Calculated properties

PBEsol on HSE06 geometries gives rhenium on the zinc site (ReZn) in wurtzite zinc oxide (charge +3, spin 1, about C3v symmetry, nucleus: Zn with 4 O at 1.95 to 2.09 Å, 3.46 Å from the atom with the most spin, mean of 3 alike) (remark: the isotropic part lacks core polarization) an a_iso(⁶⁷Zn) of 8.09 MHz and a ⁶⁷Zn anisotropic hyperfine constant b (A∥ = a + 2b) of 0.52 MHz.